Relaxed structures from a DFT study of Pd at the Σ5 (310)[001] symmetric tilt grain boundary in bcc Mo

They can include metastable forms and reference structures, such as a clean host or a free molecule. Learned potentials proposed many of the starting structures, and made any amorphous part.

A periodic cell (Mo129Pd), relaxed in r2SCAN with the first 15 atoms held:
130
Lattice="7.8769 4.9818 0 -7.8769 4.9818 0 0 0 26.3914" pbc="T T T"
Mo -4.726 4.444 0
Mo -1.575 4.444 0
Mo 1.575 4.444 0
Mo 4.726 4.444 0
Mo 0 9.426 0
Mo -1.998 1.502 1.194
Mo 1.153 1.502 1.194
Mo -3.573 6.484 1.194
Mo -0.422 6.484 1.194
Mo 2.728 6.484 1.194
Mo -1.153 1.502 25.198
Mo 1.998 1.502 25.198
Mo -2.728 6.484 25.198
Mo 0.422 6.484 25.198
Mo 3.573 6.484 25.198
Mo -3.467 3.496 2.113
Mo -0.317 3.496 2.113
Mo 2.834 3.496 2.115
Mo -1.893 8.477 2.112
Mo 1.258 8.478 2.114
Mo -0.334 0.484 3.112
Mo -5.06 5.465 3.109
Mo -1.909 5.467 3.114
Mo 1.241 5.464 3.108
Mo 4.392 5.465 3.111
Mo -1.899 2.491 4.115
Mo 1.251 2.491 4.117
Mo -3.476 7.471 4.117
Mo -0.323 7.471 4.116
Mo 2.828 7.474 4.117
Mo -6.623 4.475 5.103
Mo -3.472 4.474 5.103
Mo -0.324 4.472 5.099
Mo 2.829 4.473 5.103
Mo 5.98 4.472 5.099
Mo -0.324 1.479 6.097
Mo -5.046 6.46 6.092
Mo -1.898 6.464 6.108
Mo 1.253 6.461 6.09
Mo 4.404 6.462 6.095
Mo -5.048 3.476 7.102
Mo -1.898 3.476 7.102
Mo 1.256 3.474 7.101
Mo 4.407 3.475 7.099
Mo -0.325 8.455 7.095
Mo -6.61 5.47 8.095
Mo -3.469 5.472 8.102
Mo -0.319 5.463 8.088
Mo 2.826 5.469 8.086
Mo 5.984 5.463 8.097
Mo -3.467 2.472 9.081
Mo -0.319 2.468 9.086
Mo 2.838 2.464 9.081
Mo 1.257 7.444 9.075
Mo -1.893 7.459 9.111
Mo -0.291 9.471 10.043
Mo -5.057 4.465 10.092
Mo -1.91 4.46 10.091
Mo 1.263 4.455 10.082
Mo 4.379 4.491 10.056
Mo -0.27 6.404 11.047
Mo -1.873 1.416 11.097
Mo 1.279 1.469 11.096
Mo -3.429 6.441 11.105
Mo 2.848 6.445 11.072
Mo -3.565 3.436 12.004
Mo -0.409 3.466 12.002
Mo 2.789 3.468 11.984
Mo 1.129 8.442 12.001
Pd -1.886 8.459 11.971
Mo -0.002 0.561 13.222
Mo -4.725 5.513 13.182
Mo 1.578 5.519 13.19
Mo -1.581 5.552 13.16
Mo 4.712 5.629 13.265
Mo -2.743 3.51 14.393
Mo 0.398 3.498 14.388
Mo 3.542 3.491 14.394
Mo -1.21 8.467 14.43
Mo 1.994 8.465 14.381
Mo -1.281 1.505 15.309
Mo 1.877 1.493 15.3
Mo -2.854 6.475 15.314
Mo 0.292 6.494 15.284
Mo 3.45 6.477 15.316
Mo -4.411 4.509 16.305
Mo -1.251 4.511 16.31
Mo 1.895 4.504 16.308
Mo 5.057 4.495 16.308
Mo 0.313 9.477 16.29
Mo -2.835 2.493 17.314
Mo 0.317 2.489 17.31
Mo 3.465 2.493 17.315
Mo -1.261 7.474 17.325
Mo 1.885 7.477 17.316
Mo -5.981 5.494 18.299
Mo -2.83 5.49 18.301
Mo 0.318 5.492 18.294
Mo 3.469 5.489 18.298
Mo 6.62 5.491 18.297
Mo -4.407 3.499 19.29
Mo -1.257 3.499 19.291
Mo 1.893 3.499 19.292
Mo 5.045 3.497 19.292
Mo 0.321 8.483 19.286
Mo 0.32 1.498 20.299
Mo -4.409 6.479 20.296
Mo -1.256 6.479 20.301
Mo 1.895 6.479 20.299
Mo 5.046 6.48 20.299
Mo -5.979 4.487 21.292
Mo -2.828 4.487 21.291
Mo 0.323 4.488 21.29
Mo 3.473 4.487 21.292
Mo 6.624 4.489 21.291
Mo -1.251 2.502 22.275
Mo 1.899 2.502 22.276
Mo -2.827 7.484 22.276
Mo 0.324 7.484 22.275
Mo 3.474 7.484 22.275
Mo 0.332 0.492 23.28
Mo -4.394 5.474 23.28
Mo -1.243 5.474 23.281
Mo 1.908 5.474 23.28
Mo 5.058 5.474 23.282
Mo -2.836 3.501 24.281
Mo 0.315 3.501 24.28
Mo 3.466 3.501 24.281
Mo -1.261 8.483 24.28
Mo 1.89 8.482 24.281

A periodic cell (Mo129Pd), relaxed in r2SCAN with the first 15 atoms held:
130
Lattice="7.8769 4.9818 0 -7.8769 4.9818 0 0 0 26.3914" pbc="T T T"
Mo -4.726 4.444 0
Mo -1.575 4.444 0
Mo 1.575 4.444 0
Mo 4.726 4.444 0
Mo 0 9.426 0
Mo -1.998 1.502 1.194
Mo 1.153 1.502 1.194
Mo -3.573 6.484 1.194
Mo -0.422 6.484 1.194
Mo 2.728 6.484 1.194
Mo -1.153 1.502 25.198
Mo 1.998 1.502 25.198
Mo -2.728 6.484 25.198
Mo 0.422 6.484 25.198
Mo 3.573 6.484 25.198
Mo -3.469 3.498 2.113
Mo -0.318 3.497 2.114
Mo 2.832 3.498 2.115
Mo -1.894 8.479 2.112
Mo 1.257 8.48 2.114
Mo -0.337 0.486 3.113
Mo -5.063 5.467 3.112
Mo -1.913 5.468 3.11
Mo 1.239 5.468 3.111
Mo 4.39 5.468 3.111
Mo -1.904 2.495 4.118
Mo 1.246 2.494 4.118
Mo -3.48 7.477 4.117
Mo -0.328 7.476 4.117
Mo 2.823 7.476 4.117
Mo -6.629 4.481 5.102
Mo -3.478 4.479 5.101
Mo -0.327 4.477 5.099
Mo 2.824 4.479 5.103
Mo 5.973 4.48 5.1
Mo -0.33 1.487 6.099
Mo -5.057 6.47 6.096
Mo -1.904 6.468 6.091
Mo 1.248 6.469 6.093
Mo 4.398 6.468 6.095
Mo -5.056 3.487 7.102
Mo -1.904 3.486 7.109
Mo 1.246 3.486 7.102
Mo 4.399 3.486 7.106
Mo -0.328 8.468 7.101
Mo -6.628 5.479 8.1
Mo -3.476 5.474 8.094
Mo -0.328 5.472 8.085
Mo 2.822 5.476 8.1
Mo 5.975 5.476 8.101
Mo -3.474 2.476 9.079
Mo -0.323 2.483 9.092
Mo 2.824 2.481 9.081
Mo -1.893 7.457 9.076
Mo 1.26 7.464 9.066
Mo -5.065 4.489 10.088
Mo -1.918 4.483 10.095
Mo 1.235 4.487 10.089
Mo 4.396 4.484 10.092
Mo -0.335 9.471 10.085
Mo -0.301 6.457 11.02
Mo -1.882 1.477 11.101
Mo 1.261 1.476 11.097
Mo -3.479 6.447 11.068
Mo 2.844 6.452 11.089
Mo -3.586 3.448 12.016
Mo -0.46 3.475 12.027
Mo 2.737 3.478 12.003
Mo -1.983 8.439 11.995
Mo 1.147 8.436 11.997
Mo 0.011 0.515 13.191
Mo -4.691 5.493 13.221
Mo 1.543 5.494 13.168
Mo 4.721 5.494 13.198
Pd -1.546 5.763 13.211
Mo -2.691 3.487 14.363
Mo 0.433 3.456 14.378
Mo 3.578 3.458 14.398
Mo -1.166 8.447 14.402
Mo 1.991 8.463 14.391
Mo -1.267 1.487 15.289
Mo 1.884 1.477 15.302
Mo 0.335 6.457 15.328
Mo 3.469 6.465 15.292
Mo -2.85 6.465 15.369
Mo -4.387 4.497 16.304
Mo -1.234 4.493 16.299
Mo 1.913 4.498 16.305
Mo 5.059 4.498 16.307
Mo 0.328 9.476 16.3
Mo -2.827 2.491 17.297
Mo 0.324 2.485 17.313
Mo 3.467 2.491 17.325
Mo -1.257 7.466 17.317
Mo 1.903 7.472 17.311
Mo -5.972 5.483 18.293
Mo -2.822 5.479 18.308
Mo 0.326 5.482 18.3
Mo 3.479 5.488 18.293
Mo 6.629 5.484 18.293
Mo -4.398 3.492 19.29
Mo -1.249 3.492 19.283
Mo 1.903 3.494 19.291
Mo 5.052 3.493 19.291
Mo 0.326 8.474 19.286
Mo 0.327 1.492 20.297
Mo -4.4 6.475 20.299
Mo -1.248 6.474 20.301
Mo 1.904 6.476 20.297
Mo 5.054 6.475 20.293
Mo -5.973 4.484 21.289
Mo -2.822 4.481 21.292
Mo 0.329 4.482 21.291
Mo 3.479 4.485 21.29
Mo 6.63 4.484 21.292
Mo -1.247 2.499 22.274
Mo 1.904 2.497 22.275
Mo -2.822 7.48 22.275
Mo 0.329 7.481 22.274
Mo 3.481 7.48 22.275
Mo 0.336 0.489 23.281
Mo -4.39 5.471 23.28
Mo -1.24 5.47 23.282
Mo 1.911 5.47 23.28
Mo 5.062 5.471 23.279
Mo -2.833 3.498 24.28
Mo 0.317 3.499 24.28
Mo 3.468 3.499 24.28
Mo -1.257 8.48 24.28
Mo 1.893 8.48 24.278

A periodic cell (Mo129Pd), relaxed in r2SCAN with the first 15 atoms held:
130
Lattice="7.8769 4.9818 0 -7.8769 4.9818 0 0 0 26.3914" pbc="T T T"
Mo -4.726 4.444 0
Mo -1.575 4.444 0
Mo 1.575 4.444 0
Mo 4.726 4.444 0
Mo 0 9.426 0
Mo -1.998 1.502 1.194
Mo 1.153 1.502 1.194
Mo -3.573 6.484 1.194
Mo -0.422 6.484 1.194
Mo 2.728 6.484 1.194
Mo -1.153 1.502 25.198
Mo 1.998 1.502 25.198
Mo -2.728 6.484 25.198
Mo 0.422 6.484 25.198
Mo 3.573 6.484 25.198
Mo -3.473 3.494 2.115
Mo -0.322 3.493 2.112
Mo 2.83 3.494 2.113
Mo -1.897 8.476 2.113
Mo 1.254 8.476 2.111
Mo -0.339 0.481 3.11
Mo -5.066 5.461 3.112
Mo -1.914 5.461 3.11
Mo 1.237 5.462 3.11
Mo 4.387 5.461 3.11
Mo -1.906 2.486 4.115
Mo 1.247 2.488 4.118
Mo -3.481 7.467 4.116
Mo -0.33 7.468 4.118
Mo 2.822 7.467 4.115
Mo -6.63 4.469 5.097
Mo -3.48 4.471 5.111
Mo -0.329 4.468 5.099
Mo 2.822 4.467 5.104
Mo 5.971 4.469 5.102
Mo -0.331 1.474 6.095
Mo -5.056 6.457 6.095
Mo -1.91 6.456 6.09
Mo 1.24 6.457 6.093
Mo 4.393 6.456 6.093
Mo -5.058 3.471 7.096
Mo -1.908 3.472 7.092
Mo 1.239 3.477 7.097
Mo 4.395 3.472 7.103
Mo -0.325 8.458 7.094
Mo -6.633 5.457 8.091
Mo -3.479 5.47 8.121
Mo -0.326 5.456 8.094
Mo 2.824 5.464 8.103
Mo 5.967 5.471 8.097
Mo -1.872 7.477 9.038
Mo -3.476 2.449 9.083
Mo -0.318 2.45 9.077
Mo 2.807 2.473 9.074
Mo 1.24 7.431 9.075
Mo -1.888 4.424 10.048
Mo -5.104 4.42 10.058
Mo 4.375 4.442 10.098
Mo 1.241 4.475 10.094
Mo -0.353 9.454 10.091
Pd -3.425 6.37 11.049
Mo -1.876 1.462 11.089
Mo 1.313 1.452 11.071
Mo -0.371 6.45 11.076
Mo 2.832 6.46 11.104
Mo -3.564 3.538 11.971
Mo -0.417 3.478 11.99
Mo 2.684 3.476 12.042
Mo 1.14 8.45 11.999
Mo -2.037 8.467 12.049
Mo 0.003 0.566 13.177
Mo -1.528 5.51 13.247
Mo 1.572 5.538 13.212
Mo 4.733 5.532 13.18
Mo -4.717 5.588 13.289
Mo -2.744 3.483 14.385
Mo 0.414 3.49 14.399
Mo 3.563 3.52 14.404
Mo -1.152 8.483 14.375
Mo 2 8.507 14.373
Mo -1.252 1.502 15.313
Mo 1.894 1.5 15.316
Mo -2.836 6.489 15.299
Mo 0.315 6.48 15.315
Mo 3.466 6.489 15.313
Mo -4.386 4.511 16.309
Mo -1.244 4.507 16.311
Mo 1.907 4.513 16.316
Mo 5.068 4.515 16.31
Mo 0.338 9.492 16.307
Mo -2.822 2.5 17.315
Mo 0.326 2.504 17.322
Mo 3.482 2.503 17.313
Mo -1.245 7.48 17.311
Mo 1.905 7.484 17.31
Mo -5.971 5.497 18.298
Mo -2.819 5.495 18.298
Mo 0.33 5.497 18.302
Mo 3.482 5.497 18.301
Mo 6.631 5.494 18.301
Mo -4.397 3.504 19.291
Mo -1.246 3.502 19.291
Mo 1.906 3.503 19.294
Mo 5.058 3.504 19.291
Mo 0.33 8.485 19.291
Mo 0.329 1.501 20.301
Mo -4.397 6.484 20.3
Mo -1.246 6.483 20.299
Mo 1.905 6.484 20.299
Mo 5.056 6.484 20.3
Mo -5.97 4.49 21.293
Mo -2.82 4.491 21.293
Mo 0.331 4.491 21.293
Mo 3.483 4.492 21.293
Mo 6.633 4.49 21.292
Mo -1.245 2.505 22.276
Mo 1.906 2.504 22.277
Mo -2.821 7.486 22.276
Mo 0.33 7.486 22.276
Mo 3.481 7.487 22.276
Mo 0.337 0.493 23.282
Mo -4.389 5.475 23.281
Mo -1.239 5.476 23.282
Mo 1.911 5.475 23.281
Mo 5.062 5.475 23.282
Mo -2.834 3.501 24.282
Mo 0.317 3.501 24.281
Mo 3.467 3.501 24.28
Mo -1.259 8.483 24.28
Mo 1.893 8.483 24.281

A periodic cell (Mo129Pd), relaxed in r2SCAN with the first 15 atoms held:
130
Lattice="7.8769 4.9818 0 -7.8769 4.9818 0 0 0 26.3914" pbc="T T T"
Mo -4.726 4.444 0
Mo -1.575 4.444 0
Mo 1.575 4.444 0
Mo 4.726 4.444 0
Mo 0 9.426 0
Mo -1.998 1.502 1.194
Mo 1.153 1.502 1.194
Mo -3.573 6.484 1.194
Mo -0.422 6.484 1.194
Mo 2.728 6.484 1.194
Mo -1.153 1.502 25.198
Mo 1.998 1.502 25.198
Mo -2.728 6.484 25.198
Mo 0.422 6.484 25.198
Mo 3.573 6.484 25.198
Mo -3.471 3.499 2.112
Mo -0.321 3.495 2.111
Mo 2.83 3.497 2.113
Mo -1.896 8.477 2.112
Mo 1.255 8.477 2.115
Mo -0.339 0.483 3.111
Mo -5.066 5.466 3.112
Mo -1.914 5.466 3.109
Mo 1.234 5.463 3.111
Mo 4.386 5.467 3.11
Mo -1.906 2.492 4.118
Mo 1.241 2.489 4.119
Mo -3.483 7.473 4.116
Mo -0.334 7.476 4.131
Mo 2.816 7.473 4.115
Mo -6.637 4.473 5.102
Mo -3.486 4.474 5.101
Mo -0.333 4.474 5.1
Mo 2.819 4.475 5.103
Mo 5.972 4.473 5.094
Mo -0.337 1.482 6.095
Mo -5.054 6.47 6.088
Mo -1.909 6.464 6.089
Mo 1.238 6.466 6.097
Mo 4.38 6.471 6.085
Mo -5.06 3.478 7.103
Mo -1.905 3.489 7.104
Mo 1.239 3.483 7.105
Mo 4.39 3.481 7.101
Mo -0.338 8.47 7.14
Mo 5.931 5.503 8.04
Mo -6.611 5.489 8.075
Mo -3.489 5.46 8.089
Mo -0.334 5.452 8.096
Mo 2.821 5.461 8.094
Mo -0.328 2.422 9.107
Mo -3.473 2.474 9.081
Mo 2.814 2.47 9.082
Mo -1.944 7.407 9.05
Mo 1.272 7.428 9.073
Pd -0.4 9.447 10.026
Mo -5.108 4.483 10.083
Mo -1.92 4.479 10.09
Mo 1.251 4.477 10.088
Mo 4.441 4.488 10.08
Mo -0.318 6.482 11.042
Mo -1.899 1.51 11.134
Mo 1.29 1.483 11.133
Mo -3.461 6.456 11.075
Mo 2.84 6.462 11.079
Mo -3.584 3.486 12.003
Mo -0.406 3.493 12
Mo 2.763 3.5 11.995
Mo -2.012 8.428 12.041
Mo 1.169 8.412 12.029
Mo 0.023 0.526 13.204
Mo -1.562 5.543 13.188
Mo 1.585 5.522 13.192
Mo 4.739 5.496 13.194
Mo -4.719 5.553 13.194
Mo -2.726 3.487 14.379
Mo 0.423 3.478 14.391
Mo 3.562 3.47 14.404
Mo -1.16 8.456 14.399
Mo 2.003 8.464 14.372
Mo -1.252 1.479 15.296
Mo 1.895 1.479 15.314
Mo -2.829 6.469 15.309
Mo 0.325 6.467 15.308
Mo 3.477 6.465 15.306
Mo -4.384 4.498 16.308
Mo -1.235 4.497 16.299
Mo 1.912 4.498 16.309
Mo 5.063 4.5 16.311
Mo 0.342 9.48 16.315
Mo -2.817 2.488 17.309
Mo 0.33 2.488 17.312
Mo 3.482 2.488 17.318
Mo -1.243 7.468 17.312
Mo 1.909 7.47 17.307
Mo -5.971 5.484 18.299
Mo -2.82 5.483 18.296
Mo 0.332 5.483 18.297
Mo 3.483 5.485 18.297
Mo 6.633 5.485 18.295
Mo -4.394 3.492 19.289
Mo -1.243 3.494 19.287
Mo 1.906 3.493 19.29
Mo 5.057 3.493 19.29
Mo 0.332 8.474 19.291
Mo 0.332 1.493 20.298
Mo -4.394 6.474 20.299
Mo -1.243 6.475 20.298
Mo 1.907 6.476 20.297
Mo 5.057 6.475 20.297
Mo -5.969 4.483 21.291
Mo -2.818 4.484 21.29
Mo 0.332 4.484 21.291
Mo 3.483 4.484 21.291
Mo 6.634 4.485 21.29
Mo -1.245 2.499 22.274
Mo 1.906 2.499 22.275
Mo -2.82 7.481 22.275
Mo 0.331 7.48 22.275
Mo 3.482 7.481 22.275
Mo 0.337 0.489 23.281
Mo -4.389 5.471 23.281
Mo -1.238 5.471 23.28
Mo 1.912 5.471 23.281
Mo 5.063 5.471 23.281
Mo -2.832 3.499 24.279
Mo 0.319 3.499 24.279
Mo 3.469 3.499 24.28
Mo -1.257 8.481 24.28
Mo 1.894 8.48 24.28

A periodic cell (Mo130Pd), relaxed in r2SCAN with the first 15 atoms held:
131
Lattice="7.8769 4.9818 0 -7.8769 4.9818 0 0 0 26.3914" pbc="T T T"
Mo -4.726 4.444 0
Mo -1.575 4.444 0
Mo 1.575 4.444 0
Mo 4.726 4.444 0
Mo 0 9.426 0
Mo -1.998 1.502 1.194
Mo 1.153 1.502 1.194
Mo -3.573 6.484 1.194
Mo -0.422 6.484 1.194
Mo 2.728 6.484 1.194
Mo -1.153 1.502 25.198
Mo 1.998 1.502 25.198
Mo -2.728 6.484 25.198
Mo 0.422 6.484 25.198
Mo 3.573 6.484 25.198
Mo -3.492 3.491 2.098
Mo -0.341 3.491 2.1
Mo 2.81 3.492 2.097
Mo -1.916 8.473 2.098
Mo 1.234 8.474 2.097
Mo -0.375 0.478 3.091
Mo -5.101 5.461 3.088
Mo -1.949 5.461 3.089
Mo 1.202 5.462 3.094
Mo 4.351 5.46 3.094
Mo -1.96 2.486 4.096
Mo 1.19 2.487 4.092
Mo -3.534 7.468 4.094
Mo -0.385 7.469 4.097
Mo 2.767 7.468 4.096
Mo -6.701 4.468 5.068
Mo -3.548 4.465 5.067
Mo -0.397 4.468 5.07
Mo 2.754 4.472 5.07
Mo 5.904 4.472 5.074
Mo -0.416 1.475 6.061
Mo -5.14 6.457 6.056
Mo -1.987 6.457 6.051
Mo 1.163 6.459 6.065
Mo 4.311 6.458 6.068
Mo -5.16 3.468 7.065
Mo -2.013 3.474 7.066
Mo 1.144 3.479 7.058
Mo 4.297 3.475 7.063
Mo -0.432 8.451 7.071
Mo -3.598 5.447 8.021
Mo -6.75 5.451 8.037
Mo -0.436 5.45 8.038
Mo 2.718 5.462 8.061
Mo 5.861 5.463 8.059
Mo -0.482 2.485 9.017
Mo 2.687 2.47 9.005
Mo -2.023 7.46 9.005
Mo 1.125 7.45 9.043
Mo -3.613 2.472 9.054
Mo -5.243 4.426 10.031
Mo 1.144 4.478 10.042
Mo -2.062 4.452 10.052
Mo 4.276 4.466 10.053
Mo -0.468 9.44 10.07
Mo 1.001 1.554 10.88
Mo -3.664 6.412 10.861
Mo -2.038 1.47 11.043
Mo -0.443 6.378 10.961
Mo 2.741 6.433 11.047
Mo 2.683 3.408 12.008
Mo -0.512 3.513 11.985
Mo -2.108 8.381 12.004
Mo -3.748 3.501 12.065
Mo 0.924 8.195 12.122
Pd -5.561 5.467 12.681
Mo -0.261 0.534 13.129
Mo 4.697 5.546 13.17
Mo 1.744 5.522 13.257
Mo -0.924 5.736 13.401
Mo -3.318 6.251 13.365
Mo 0.592 3.396 14.366
Mo -2.55 3.532 14.357
Mo -1.143 8.481 14.42
Mo 2.151 8.482 14.435
Mo 3.652 3.532 14.45
Mo -1.15 1.492 15.323
Mo 2.088 1.461 15.305
Mo 0.522 6.531 15.436
Mo 3.615 6.511 15.356
Mo -2.594 6.489 15.634
Mo -4.227 4.5 16.329
Mo 0.479 9.514 16.316
Mo -1.057 4.464 16.361
Mo 2.034 4.511 16.352
Mo 5.175 4.524 16.385
Mo -2.689 2.512 17.345
Mo 0.463 2.491 17.337
Mo 3.579 2.515 17.391
Mo -1.085 7.513 17.41
Mo 2.045 7.493 17.367
Mo -5.858 5.499 18.326
Mo 3.594 5.504 18.341
Mo 6.749 5.505 18.328
Mo -2.706 5.478 18.391
Mo 0.453 5.489 18.353
Mo -4.292 3.506 19.321
Mo -1.141 3.497 19.329
Mo 2.001 3.501 19.328
Mo 5.154 3.508 19.346
Mo 0.442 8.496 19.332
Mo 0.414 1.504 20.324
Mo -4.317 6.483 20.339
Mo -1.161 6.484 20.341
Mo 1.989 6.483 20.335
Mo 5.14 6.487 20.327
Mo -5.903 4.491 21.317
Mo -2.751 4.486 21.333
Mo 0.401 4.488 21.32
Mo 3.55 4.493 21.321
Mo 6.701 4.494 21.318
Mo -1.19 2.503 22.297
Mo 1.961 2.503 22.297
Mo -2.765 7.486 22.302
Mo 0.387 7.487 22.299
Mo 3.538 7.487 22.296
Mo 0.374 0.492 23.296
Mo -4.353 5.474 23.301
Mo -1.201 5.473 23.302
Mo 1.949 5.472 23.3
Mo 5.1 5.474 23.296
Mo -2.812 3.496 24.299
Mo 0.34 3.497 24.296
Mo 3.492 3.499 24.294
Mo -1.234 8.481 24.294
Mo 1.916 8.48 24.293

A periodic cell (Mo130Pd), relaxed in r2SCAN with the first 15 atoms held:
131
Lattice="7.8769 4.9818 0 -7.8769 4.9818 0 0 0 26.3914" pbc="T T T"
Mo -4.726 4.444 0
Mo -1.575 4.444 0
Mo 1.575 4.444 0
Mo 4.726 4.444 0
Mo 0 9.426 0
Mo -1.998 1.502 1.194
Mo 1.153 1.502 1.194
Mo -3.573 6.484 1.194
Mo -0.422 6.484 1.194
Mo 2.728 6.484 1.194
Mo -1.153 1.502 25.198
Mo 1.998 1.502 25.198
Mo -2.728 6.484 25.198
Mo 0.422 6.484 25.198
Mo 3.573 6.484 25.198
Mo -3.456 3.497 2.099
Mo -0.306 3.498 2.096
Mo 2.844 3.497 2.097
Mo -1.881 8.478 2.096
Mo 1.27 8.478 2.094
Mo -0.323 0.488 3.091
Mo -5.049 5.468 3.09
Mo -1.898 5.466 3.094
Mo 1.252 5.469 3.094
Mo 4.403 5.468 3.091
Mo -1.882 2.497 4.092
Mo 1.27 2.499 4.093
Mo -3.457 7.478 4.09
Mo -0.306 7.48 4.092
Mo 2.844 7.481 4.094
Mo -6.602 4.479 5.063
Mo -3.449 4.483 5.075
Mo -0.3 4.485 5.073
Mo 2.85 4.484 5.071
Mo 6.002 4.484 5.07
Mo -0.293 1.496 6.059
Mo -5.019 6.471 6.052
Mo -1.868 6.475 6.059
Mo 1.277 6.475 6.063
Mo 4.428 6.477 6.053
Mo 4.439 3.492 7.046
Mo -5.021 3.493 7.066
Mo -1.868 3.497 7.063
Mo 1.282 3.494 7.064
Mo -0.288 8.469 7.062
Mo -6.582 5.472 8.018
Mo 2.858 5.492 8.048
Mo 6.027 5.493 8.04
Mo -3.431 5.488 8.056
Mo -0.282 5.479 8.067
Mo -3.434 2.498 9.028
Mo -0.277 2.493 9.041
Mo 2.876 2.485 9.001
Mo -1.843 7.461 9.031
Mo 1.295 7.47 9.044
Mo 4.511 4.538 9.948
Mo -5.008 4.492 10.043
Mo -1.869 4.495 10.044
Mo 1.291 4.497 10.049
Mo -0.27 9.468 10.027
Mo 1.301 1.441 10.893
Mo -1.837 1.495 11.045
Mo -3.399 6.447 11.052
Mo -0.268 6.458 11.067
Mo 2.853 6.487 11.053
Mo 3.116 3.648 11.742
Mo -3.52 3.448 11.975
Mo -0.479 3.525 11.992
Mo 1.199 8.448 11.985
Mo -1.892 8.455 11.955
Mo -0.076 0.421 13.182
Pd 1.581 2.462 13.194
Mo -4.645 5.399 13.21
Mo 1.576 5.427 13.195
Mo -1.605 5.574 13.201
Mo 4.763 5.578 13.189
Mo -2.832 3.471 14.439
Mo 3.636 3.526 14.401
Mo -1.201 8.43 14.417
Mo 1.953 8.444 14.409
Mo 0.043 3.644 14.651
Mo -1.324 1.467 15.34
Mo -2.886 6.477 15.347
Mo 0.299 6.486 15.34
Mo 3.422 6.459 15.326
Mo 1.852 1.441 15.496
Mo 1.86 4.498 16.344
Mo 5.02 4.497 16.347
Mo 0.283 9.477 16.35
Mo -4.455 4.487 16.365
Mo -1.358 4.54 16.443
Mo 1.858 7.472 17.348
Mo -2.881 2.48 17.362
Mo 0.278 2.485 17.391
Mo 3.431 2.495 17.351
Mo -1.291 7.481 17.363
Mo 0.294 5.494 18.345
Mo 3.436 5.481 18.327
Mo 6.584 5.489 18.338
Mo -6.018 5.474 18.375
Mo -2.875 5.493 18.354
Mo -4.438 3.488 19.331
Mo -1.288 3.493 19.345
Mo 1.868 3.495 19.328
Mo 5.018 3.499 19.328
Mo 0.294 8.476 19.327
Mo 0.292 1.49 20.34
Mo -4.433 6.478 20.332
Mo -1.279 6.478 20.338
Mo 1.872 6.475 20.328
Mo 5.017 6.476 20.333
Mo -5.998 4.479 21.33
Mo -2.848 4.483 21.322
Mo 0.304 4.484 21.322
Mo 3.454 4.485 21.319
Mo 6.603 4.483 21.318
Mo -1.268 2.496 22.303
Mo 1.883 2.5 22.301
Mo -2.843 7.479 22.3
Mo 0.309 7.481 22.299
Mo 3.457 7.48 22.3
Mo 0.323 0.486 23.302
Mo -4.403 5.47 23.301
Mo -1.252 5.468 23.3
Mo 1.898 5.47 23.299
Mo 5.048 5.467 23.298
Mo -2.844 3.496 24.297
Mo 0.306 3.497 24.298
Mo 3.457 3.498 24.298
Mo -1.27 8.479 24.295
Mo 1.881 8.479 24.301
